Simulation summary

Formula; Space group; System; Method; Remark; Lowest optical-branch frequency at the BZ center (negative for an imaginary mode) [cm⁻¹]
Cd2Hg4S5Se; P3m1, No. 156; -; Stillinger-Weber (force field); -; 29.11
CdBeSeTe; R3m; -; r²SCAN; -; 50.31
Al-Co-Ni-Cu compound AlCoNiCu; Pmmm, No. 47; -; SevenNet-0 (machine-learned potential); doubtful: it relaxed to a cell whose proportions differ from the given one's by over 8%; 136.8
tungsten titanium iridium oxide (WTiIr2O8); Cmm2, No. 35; -; PET-OMat-S (machine-learned potential); -; 143.9
Ga3Sc5N7P; P3m1; -; SevenNet-0 (machine-learned potential); -; 40.73
lanthanum ruthenium boride (LaRu3B2); P6/mmm, No. 191; -; GGA-PBEsol; -; 75.80
MgO8S2Sr; R-3, No. 148; -; GGA-PBEsol; -; 96.20
strontium cobalt bismuth oxide (Sr3CoBi2O9); P-3m1, No. 164; -; SevenNet-0 (machine-learned potential); -; -152.7
zinc molybdenum oxide (ZnMoO3); R-3, No. 148; -; GGA-PBEsol; -; -291.4
vanadium nitride (V2N); P4_2/mnm, No. 136; -; GGA-PBEsol; -; -110.4
gold indium oxide (AuInO2); R-3m, No. 166; keeping the AgInO2 lattice; MACE-MPA-0 (machine-learned potential); -; 83.98
Ni-Ag-Au compound Ni8AgAu3; P-6m2, No. 187; -; PET-OMat-S (machine-learned potential); -; -70.02
W3NbSi8; Cmmm; -; MACE-MPA-0 (machine-learned potential); -; 114.4
Ti-Rh-Al compound Ti5Rh4Al; P4/mmm, No. 123; -; PET-OMat-S (machine-learned potential); -; 56.06
La3Pd2Ge2; Immm; -; GGA-PBEsol; -; 26.99
RePt3; P63/mmc; -; GGA-PBEsol; -; 68.75